First-principles data

MACE-MPA-0 (machine-learned potential) predicts that Hf2Zr2RuRh3 (Pm) (Amm2 order with 20% unlike pairs) has an energy per atom referenced to the Amm2-ordered phase with 40% unlike pairs of 38.18 meV atom⁻¹.